First-principles data

WMo$_2$O$_6$ (space group P4$_2$/mnm), (100) face, thickness t = 4.9 Å by PET-MAD-S 1.6 (machine-learned potential) => E$_{surf}$ 1.57 J m⁻²
Mg$_4$CuGa (space group C2/c), (001) face, thickness t = 4.8 Å by HSE06 hybrid DFT (remark: doubtful: it includes the strain energy of another functional's geometry) => E$_{surf}$ 0.87 J m⁻²
ZrGa2Al (space group I-4m2), (100) surface, 7.7 Å film by MACE-MPA-0 (machine-learned potential) => E$_{surf}$ 1.53 J m⁻²
TaW$_2$Mo (space group F$\bar{4}$3m), (110) face, thickness t = 11.2 Å by r2SCAN meta-GGA => E$_{surf}$ 3.27 J m⁻²
BaPdAgZn (space group R3m), (11$\bar{2}$0) face, thickness t = 4.5 Å by GGA-PBEsol => E$_{surf}$ 0.80 J m⁻²
TlI$_3$ (space group Pnma), (010) face, thickness t = 6.2 Å by r2SCAN meta-GGA => E$_{surf}$ 0.06 J m⁻²
ScAsSe (space group Pnma), (001) face, thickness t = 18.1 Å by HSE06 hybrid DFT => E$_{surf}$ 0.65 J m⁻²
ZrGe (space group Cmcm), (010) face, thickness t = 10.1 Å by HSE06 hybrid DFT (remark: doubtful: it includes the strain energy of another functional's geometry) => E$_{surf}$ 1.54 J m⁻²
CrIr (space group P$\bar{6}$m2), (11$\bar{2}$0) face, thickness t = 4.0 Å by DFT-LDA (remark: doubtful: it includes the strain energy of another functional's geometry) => E$_{surf}$ 4.24 J m⁻²
NbSiSb (space group P4/nmm), (100) face, thickness t = 9.1 Å by r2SCAN meta-GGA => E$_{surf}$ 1.70 J m⁻²
CaY$_2$Ru (space group P4/mmm), (110) face, thickness t = 7.2 Å by PET-MAD-S 1.6 (machine-learned potential) => E$_{surf}$ 0.91 J m⁻²
HfTiTa2Ge2 (space group I4mm), (100) surface, 3.8 Å film by GGA-PBEsol => E$_{surf}$ 2.38 J m⁻²
KLiCrO4 (space group I-4), (100) surface, 8.3 Å film by HSE06 hybrid DFT => E$_{surf}$ 0.23 J m⁻²
SrPt2SnAs (space group P21/m), (010) surface, 8.9 Å film by rMS-RPBEl (remark: doubtful: it includes the strain energy of another functional's geometry) => E$_{surf}$ 0.66 J m⁻²
Mg$_2$Ti$_4$CN (space group P$\bar{3}$m1), (11$\bar{2}$0) face, thickness t = 7.6 Å by r2SCAN meta-GGA => E$_{surf}$ 2.08 J m⁻²
TiRuP (space group P$\bar{6}$2m), (10$\bar{1}$0) face, thickness t = 5.4 Å by MACE-MPA-0 (machine-learned potential) => E$_{surf}$ 2.10 J m⁻²
LaFeIrSi$_2$ (space group I$\bar{4}$m2), (100) face, thickness t = 6.1 Å by PET-OMat-S (machine-learned potential) => E$_{surf}$ 1.71 J m⁻²
Ni$_3$Ge$_2$ (space group R$\bar{3}$m), (10$\bar{1}$1) face, thickness t = 8.3 Å by SevenNet-l3i5 (machine-learned potential) => E$_{surf}$ 1.09 J m⁻²
MnPt$_2$Cu$_6$ (space group C2/m), (100) face, thickness t = 5.3 Å by GGA-PBEsol (remark: not the ground state) => E$_{surf}$ 1.97 J m⁻²
Nb$_5$In (space group P4/mmm), (101) face, thickness t = 9.6 Å by HSE06 hybrid DFT (remark: doubtful: it includes the strain energy of another functional's geometry) => E$_{surf}$ 2.23 J m⁻²
CaRuSn (space group P4/nmm), (100) face, thickness t = 9.0 Å by HSE06 hybrid DFT (remark: doubtful: it includes the strain energy of another functional's geometry) => E$_{surf}$ 1.26 J m⁻²
Rh8Ni (space group I4/mmm), (110) surface, 22.5 Å film by MACE-MPA-0 (machine-learned potential) => E$_{surf}$ 2.29 J m⁻²
Rb$_2$In$_2$As$_2$O (space group C2/m), (010) face, thickness t = 8.6 Å by r2SCAN meta-GGA => E$_{surf}$ 0.55 J m⁻²
Y$_5$InSe$_4$ (space group I4/m), (110) face, thickness t = 12.9 Å by MS-B86bl (remark: doubtful: it includes the strain energy of another functional's geometry) => E$_{surf}$ 0.63 J m⁻²